Simulation summary

| Formula | Symmetry | Method | Result |
|---|---|---|---|
| K6PtAs2 | #166 | r2SCAN+rVV10 | K 3p orbital occupancy per atom 6.0; E_F-referenced center of mass of the occupied K 3p partial DOS -15.64 eV; Pt 5d orbital occupancy per atom 9.4; E_F-referenced center of mass of the occupied Pt 5d partial DOS -2.17 eV; As 4s orbital occupancy per atom 1.8; E_F-referenced center of mass of the occupied As 4s partial DOS -9.89 eV |
| Tl2AgPdCl6 | I4/m | r2SCAN+rVV10 | Tl 6s orbital occupancy per atom 2.0; E_F-referenced center of mass of the occupied Tl 6s partial DOS -4.05 eV; Tl 6p orbital occupancy per atom 0.7; Ag 4d orbital occupancy per atom 9.7; E_F-referenced center of mass of the occupied Ag 4d partial DOS -3.58 eV; Pd 4d orbital occupancy per atom 8.6 |
| Y6Pt2Se3S | #12 | r²SCAN | Y 4d orbital occupancy per atom 2.0; E_F-referenced center of mass of the occupied Y 4d partial DOS -3.18 eV; Pt 5d orbital occupancy per atom 8.9; E_F-referenced center of mass of the occupied Pt 5d partial DOS -3.81 eV; Se 4p orbital occupancy per atom 4.7; E_F-referenced center of mass of the occupied Se 4p partial DOS -4.39 eV |
| Pr5As2O10Cl | #12 | r²SCAN | O 2p orbital occupancy per atom 4.9; normalized first moment of the occupied O 2p projected density of states about the VBM -2.35 eV; Cl 3p orbital occupancy per atom 5.6; normalized first moment of the occupied Cl 3p projected density of states about the VBM -2.22 eV |
| NaSb3F10 | #173 | r²SCAN | Sb 5s orbital occupancy per atom 1.7; normalized first moment of the occupied Sb 5s projected density of states about the VBM -4.73 eV; Sb 5p orbital occupancy per atom 1.2; normalized first moment of the occupied Sb 5p projected density of states about the VBM -3.39 eV; F 2p orbital occupancy per atom 5.6; normalized first moment of the occupied F 2p projected density of states about the VBM -3.09 eV |
| Mg2Co2Ga | #71 | r²SCAN | Co 3d orbital occupancy per atom 8.0; E_F-referenced center of mass of the occupied Co 3d partial DOS -1.86 eV; Ga 4s orbital occupancy per atom 1.5; E_F-referenced center of mass of the occupied Ga 4s partial DOS -6.77 eV; Ga 4p orbital occupancy per atom 3.0; E_F-referenced center of mass of the occupied Ga 4p partial DOS -3.31 eV |
| Y3RhPt2Zn3 | #189 | r²SCAN | Y 4d orbital occupancy per atom 2.2; E_F-referenced center of mass of the occupied Y 4d partial DOS -2.83 eV; Rh 4d orbital occupancy per atom 8.7; E_F-referenced center of mass of the occupied Rh 4d partial DOS -2.37 eV; Pt 5d orbital occupancy per atom 9.1; E_F-referenced center of mass of the occupied Pt 5d partial DOS -3.65 eV |
| MnVSe4 | P2/m | r2SCAN+rVV10 | Mn 3d orbital occupancy per atom 5.3; E_F-referenced center of mass of the occupied Mn 3d partial DOS -3.40 eV; V 3d orbital occupancy per atom 3.7; E_F-referenced center of mass of the occupied V 3d partial DOS -2.08 eV; Se 4p orbital occupancy per atom 4.5; E_F-referenced center of mass of the occupied Se 4p partial DOS -3.01 eV |
| ordered Ag2In0.5Ga0.5 | #63 | r²SCAN | Ag 4d orbital occupancy per atom 9.8; E_F-referenced center of mass of the occupied Ag 4d partial DOS -5.19 eV; In 5s orbital occupancy per atom 1.3; E_F-referenced center of mass of the occupied In 5s partial DOS -6.01 eV; In 5p orbital occupancy per atom 2.6; E_F-referenced center of mass of the occupied In 5p partial DOS -3.31 eV |
| La6RhSe5 | #12 | r2SCAN+rVV10 | Se 4p orbital occupancy per atom 4.5; E_F-referenced center of mass of the occupied Se 4p partial DOS -4.17 eV |
| LaRuGa2 | #62 | r²SCAN | La 5d orbital occupancy per atom 2.1; E_F-referenced center of mass of the occupied La 5d partial DOS -2.55 eV; La 4f orbital occupancy per atom 0.2; E_F-referenced center of mass of the occupied La 4f partial DOS -1.74 eV; Ru 4d orbital occupancy per atom 7.4; E_F-referenced center of mass of the occupied Ru 4d partial DOS -2.26 eV |
| TaMo | #129 | r²SCAN | Ta 5d orbital occupancy per atom 3.9; E_F-referenced center of mass of the occupied Ta 5d partial DOS -2.04 eV; Mo 4d orbital occupancy per atom 5.3; E_F-referenced center of mass of the occupied Mo 4d partial DOS -2.13 eV |
| full-Heusler Ni2MnSb | - | r²SCAN | Ni 3d orbital occupancy per atom 9.0; E_F-referenced center of mass of the occupied Ni 3d partial DOS -2.13 eV; Mn 3d orbital occupancy per atom 5.6; E_F-referenced center of mass of the occupied Mn 3d partial DOS -3.24 eV; Sb 5s orbital occupancy per atom 1.6; E_F-referenced center of mass of the occupied Sb 5s partial DOS -11.21 eV |
| LaOsN3 | #14 | r²SCAN | N 2p orbital occupancy per atom 3.9; normalized first moment of the occupied N 2p projected density of states about the VBM -4.41 eV |
| Rb3NaU3S8 | #166 | r2SCAN+rVV10 | Rb 4p orbital occupancy per atom 6.0; normalized first moment of the occupied Rb 4p projected density of states about the VBM -11.64 eV; U 6d orbital occupancy per atom 2.3; U 5f orbital occupancy per atom 2.9; normalized first moment of the occupied U 5f projected density of states about the VBM -0.96 eV; S 3p orbital occupancy per atom 4.7 |
| Sc2PdGe2 | P4/mbm | r²SCAN | Sc 3d orbital occupancy per atom 1.9; E_F-referenced center of mass of the occupied Sc 3d partial DOS -1.98 eV; Pd 4d orbital occupancy per atom 9.2; E_F-referenced center of mass of the occupied Pd 4d partial DOS -3.67 eV; Ge 4s orbital occupancy per atom 1.4; E_F-referenced center of mass of the occupied Ge 4s partial DOS -9.24 eV |
| LaRh4Ge6 | I-42m | r²SCAN | La 5d orbital occupancy per atom 2.1; E_F-referenced center of mass of the occupied La 5d partial DOS -3.46 eV; La 4f orbital occupancy per atom 0.2; E_F-referenced center of mass of the occupied La 4f partial DOS -2.30 eV; Rh 4d orbital occupancy per atom 8.3; E_F-referenced center of mass of the occupied Rh 4d partial DOS -3.46 eV |
| Ca2CmNbO6 | Pc | r²SCAN | O 2p orbital occupancy per atom 5.0; normalized first moment of the occupied O 2p projected density of states about the VBM -2.22 eV |
| MnPt9Sb2 | #123 | r²SCAN | Sb 5p orbital occupancy per atom 3.0; E_F-referenced center of mass of the occupied Sb 5p partial DOS -6.09 eV |
| ZrV3S6 | #182 | r²SCAN | Zr 4d orbital occupancy per atom 2.7; V 3d orbital occupancy per atom 3.8; E_F-referenced center of mass of the occupied V 3d partial DOS -2.60 eV; S 3p orbital occupancy per atom 4.6; E_F-referenced center of mass of the occupied S 3p partial DOS -4.41 eV |
| La6Ru2RhPt | #146 | r²SCAN | La 5d orbital occupancy per atom 2.0; E_F-referenced center of mass of the occupied La 5d partial DOS -1.94 eV; La 4f orbital occupancy per atom 0.2; E_F-referenced center of mass of the occupied La 4f partial DOS -1.81 eV; Ru 4d orbital occupancy per atom 7.5; E_F-referenced center of mass of the occupied Ru 4d partial DOS -1.76 eV |
| LaFeNi2 | #166 | r²SCAN | Ni 3d orbital occupancy per atom 8.8; E_F-referenced center of mass of the occupied Ni 3d partial DOS -2.04 eV |
| Sc2Pd2Ga3Ge | Cm | r²SCAN | Sc 3d orbital occupancy per atom 1.8; E_F-referenced center of mass of the occupied Sc 3d partial DOS -2.12 eV; Pd 4d orbital occupancy per atom 9.2; E_F-referenced center of mass of the occupied Pd 4d partial DOS -4.00 eV; Ga 4s orbital occupancy per atom 1.1; E_F-referenced center of mass of the occupied Ga 4s partial DOS -7.09 eV |
| NdHo3S6 | P21/m | r²SCAN | Nd 5d orbital occupancy per atom 1.8; Ho 5d orbital occupancy per atom 1.8; S 3p orbital occupancy per atom 4.7; normalized first moment of the occupied S 3p projected density of states about the VBM -2.19 eV |
| Ni6GeSb | #123 | r²SCAN | Sb 5s orbital occupancy per atom 1.6; E_F-referenced center of mass of the occupied Sb 5s partial DOS -11.18 eV; Sb 5p orbital occupancy per atom 3.5; E_F-referenced center of mass of the occupied Sb 5p partial DOS -5.65 eV |
| La3NiAl2O9 | #150 | r2SCAN+U | Al 3p orbital occupancy per atom 0.6; E_F-referenced center of mass of the occupied Al 3p partial DOS -4.48 eV; O 2p orbital occupancy per atom 5.0; E_F-referenced center of mass of the occupied O 2p partial DOS -2.81 eV |
| Ag4OF2 | #12 | r²SCAN | Ag 4d orbital occupancy per atom 9.8; E_F-referenced center of mass of the occupied Ag 4d partial DOS -2.94 eV; O 2p orbital occupancy per atom 5.0; E_F-referenced center of mass of the occupied O 2p partial DOS -3.39 eV; F 2p orbital occupancy per atom 5.7; E_F-referenced center of mass of the occupied F 2p partial DOS -4.38 eV |
| YPt3Si | #107 | r²SCAN | Y 4d orbital occupancy per atom 2.0; E_F-referenced center of mass of the occupied Y 4d partial DOS -3.17 eV; Pt 5d orbital occupancy per atom 9.0; E_F-referenced center of mass of the occupied Pt 5d partial DOS -3.89 eV; Si 3p orbital occupancy per atom 2.8; E_F-referenced center of mass of the occupied Si 3p partial DOS -4.82 eV |
| Rb3NpF8 | #139 | r2SCAN+U | Rb 4p orbital occupancy per atom 6.0; normalized first moment of the occupied Rb 4p projected density of states about the VBM -7.60 eV; Np 6d orbital occupancy per atom 1.2; normalized first moment of the occupied Np 6d projected density of states about the VBM -3.47 eV; Np 5f orbital occupancy per atom 3.3; normalized first moment of the occupied Np 5f projected density of states about the VBM -1.35 eV |
| CdMnPuO6 | #163 | r2SCAN+U | Cd 4d orbital occupancy per atom 9.9; normalized first moment of the occupied Cd 4d projected density of states about the VBM -6.78 eV; Mn 3d orbital occupancy per atom 4.8; normalized first moment of the occupied Mn 3d projected density of states about the VBM -4.27 eV; Pu 6d orbital occupancy per atom 1.5; normalized first moment of the occupied Pu 6d projected density of states about the VBM -4.08 eV |
| Pt3RhTe8 | #166 | r2SCAN+rVV10 | Pt 5d orbital occupancy per atom 8.8; E_F-referenced center of mass of the occupied Pt 5d partial DOS -4.11 eV; Rh 4d orbital occupancy per atom 8.3; E_F-referenced center of mass of the occupied Rh 4d partial DOS -2.67 eV; Te 5s orbital occupancy per atom 1.9; E_F-referenced center of mass of the occupied Te 5s partial DOS -11.57 eV |
| Y6Ru5Zn | Immm | r²SCAN | Y 4d orbital occupancy per atom 2.1; E_F-referenced center of mass of the occupied Y 4d partial DOS -1.81 eV; Ru 4d orbital occupancy per atom 7.5; E_F-referenced center of mass of the occupied Ru 4d partial DOS -1.49 eV; Zn 3d orbital occupancy per atom 9.9; E_F-referenced center of mass of the occupied Zn 3d partial DOS -7.29 eV |